intermediate (IM) on the aqueous-phase pathway for Hf–O bond breaking by HCl in the Hf(OH)₂F-OHf(OH)₃ cluster model of HfO₂, 3 further explicit waters, etchant at 1 mol/L, its parts already together, a path on which the metal first binds the new group; at this point: with the bond whole and a new group other than water on the metal by B3LYP-D4/C-PCM => length of the Hf–O bond to the leaving group 2.187 Å, hafnium–chlorine distance in the new bond 2.567 Å, angle between the newly formed bond and the leaving-group bond 84 degrees
the gas-phase reaction Hf(CH3O)3Cp + Si(NH2)4 → Hf(CH3O)2(NH2)Cp + Si(NH2)3(OCH3), second reactant: a molecular model of an amino group; surface modeled: silicon nitride by ωB97X-D3(BJ) => length of the reacting Hf–O bond in the first reactant 1.94 Å, Mayer's bond order for the reacting hafnium-oxygen bond in the first-listed reactant 1.02, Hirshfeld partial charge on the Hf atom of the first reactant 0.73 e, separation between the Si and N atoms of the second reactant's reacting bond 1.72 Å, Si–N Mayer bond order in the second reactant (reacting bond) 1.18, Hirshfeld charge of the silicon atom in the second reactant 0.46 e
the first intermediate in the aqueous cleavage of the Hf-O bond of Hf(OH)3-OAl(OH)2(H2O) (a cluster model of doped or mixed HfO2) by H2O2 (keeping its O-O bond), 3 further explicit waters, etchant at 1 mol/L, a path on which the metal first binds the new group; at this point: with the bond whole and a new group other than water on the metal by B3LYP-D4/C-PCM => length of the Hf–O bond to the leaving group 2.212 Å
transition state in the aqueous cleavage of the Hf-O bond of Hf(OH)3-OZr(OH)3 (a cluster model of doped or mixed HfO2) by water, 3 further explicit waters, in pure water, hydrolysis; at this point: Hf-O breaks by B3LYP-D4/C-PCM => length of the Hf–O bond to the leaving group 3.112 Å, imaginary frequency (absolute value) 117 1/cm
first transition state in the aqueous cleavage of the Hf-O bond of HfF3-OSi(OH)3 (a cluster model of a silicate of Hf) by HF2⁻, 3 further explicit waters, etchant at 1 mol/L, a path on which the metal first binds the new group; at this point: Hf-F forms by B3LYP-D4/C-PCM => length of the Hf–O bond to the leaving group 2.027 Å, imaginary frequency (absolute value) 116 1/cm, r(Hf–F, forming) 2.915 Å, angle θ between the incipient bond and the bond to the leaving group (LG) 81 degrees
transition state in the aqueous cleavage of the Hf-O bond of Hf(OH)2F-OHf(OH)3 (a cluster model of HfO2) by water, 3 further explicit waters, in pure water, hydrolysis; at this point: Hf-O breaks by B3LYP-D4/C-PCM => length of the Hf–O bond to the leaving group 3.039 Å, imaginary frequency (absolute value) 81 1/cm
gas-phase reaction Hf(CH3O)(MeCp)2(CH3) + B(OH)(OSiH3)2 → Hf(OB(OSiH3)2)(MeCp)2(CH3) + CH3OH, second reactant: a molecular model of boron's hydroxyl; surface modeled: silica by ωB97X-D3(BJ) => length of the reacting Hf–O bond in the first reactant 1.95 Å, Mayer's bond order for the reacting hafnium-oxygen bond in the first-listed reactant 1.03, Hirshfeld partial charge on the Hf atom of the first reactant 0.56 e, separation between the H and O atoms of the second reactant's reacting bond 0.96 Å, H–O Mayer bond order in the second reactant (reacting bond) 0.91
HfO₂ model cluster Hf(OH)₃-OHf(OH)₃ at the first transition state of its hafnium–oxygen bond cleavage by HBr in aqueous medium, 3 further explicit waters, etchant at 1 mol/L, its parts already together, a path on which the metal first binds the new group; at this point: Hf-Br forms by B3LYP-D4/C-PCM => length of the Hf–O bond to the leaving group 2.118 Å, imaginary frequency (absolute value) 39 1/cm, r(Hf–Br, forming) 3.759 Å, angle θ between the incipient bond and the bond to the leaving group (LG) 57 degrees
fourth intermediate in the aqueous cleavage of the Hf-O bond of Hf(OH)3-OZr(OH)3 (a cluster model of doped or mixed HfO2) by H3PO4, 3 further explicit waters, etchant at 1 mol/L, a path on which the metal first binds the new group; at this point: with the bond whole and a new group other than water on the metal by B3LYP-D4/C-PCM => length of the Hf–O bond to the leaving group 2.416 Å
reactant complex of the gas-phase reaction Hf(CH3O)3Cp + Si(OH)(CH3)(OSiH3)2 → Hf(OSi(CH3)(OSiH3)2)(CH3O)2Cp + CH3OH, singlet; second reactant: a molecular model of a silanol beside a methyl; surface modeled: a low-k organosilicate by ωB97X-D3(BJ) => scissile Hf–O bond distance 2.03 Å, Mayer bond order of the Hf–O bond broken in the reaction 0.83, scissile H–O bond distance 0.98 Å, Mayer bond order of the H–O bond broken in the reaction 0.83, r_Hf–O (bond formed during the reaction) 2.35 Å, Mayer bond order of the Hf–O bond formed in the reaction 0.38
second transition state in the aqueous cleavage of the Hf-O bond of HfF3-OSi(OH)3 (a cluster model of a silicate of Hf) by H3PO4, 3 further explicit waters, etchant at 1 mol/L, a path on which the metal first binds the new group; at this point: H transfer by B3LYP-D4/C-PCM => length of the Hf–O bond to the leaving group 2.026 Å, imaginary frequency (absolute value) 598 1/cm
gaseous HfOI2⁻, doublet, anion of: diiodooxohafnium by ωB97X-D3(BJ) => internuclear separation R(Hf–O) 1.770 Å, center-to-ligand Hf-I separation 2.784 Å, ∠I–Hf–I 131 degrees, ∠I–Hf–O 115 degrees
gaseous HfOI2⁺, doublet, cation of: diiodooxohafnium by ωB97X-D3(BJ) => internuclear separation R(Hf–O) 1.710 Å, center-to-ligand Hf-I separation 2.719 Å, ∠I–Hf–I 73 degrees, ∠I–Hf–O 109 degrees
gaseous Hf(OiPr)2⁺, doublet, cation of: diisopropoxohafnium by ωB97X-D3(BJ) => center-to-ligand Hf-O separation 1.842 Å, ∠O–Hf–O 113 degrees
intermediate in the aqueous cleavage of the Hf-O bond of Hf(OH)3-OHf(OH)3 (a cluster model of HfO2) by HF2⁻ with NH4⁺, 3 further explicit waters, etchant at 1 mol/L, its parts already together, a path on which the metal first binds the new group; at this point: with the bond whole and a new group other than water on the metal by B3LYP-D4/C-PCM => length of the Hf–O bond to the leaving group 2.188 Å, hafnium–fluorine distance in the new bond 2.032 Å, angle between the newly formed bond and the leaving-group bond 84 degrees